Simulation summary

[DFT (r2SCAN)] Sr3LaAlNb4SiO14 (P21, no. 4): cell volume per atom = 13.4 Å3/atom